First-principles data

HgAl2Se4 (space group Fd-3m) by DFT (r2SCAN) => Poisson's ratio (Hill average) 0.328, longitudinal speed of sound in a polycrystal 4.287 km/s, transverse speed of sound in a polycrystal 2.171 km/s, elastic Debye temperature 254.5 K